DFT results

GGA-PBE gives Mg₃SSe₂ (#119) a calculated smallest direct gap of 2.821 eV. GGA-PBEsol predicts that Sn₂HfSiO₈ (#47) (+2% biaxial strain in the (001) plane, other dimensions held) has a calculated smallest direct gap of 1.223 eV.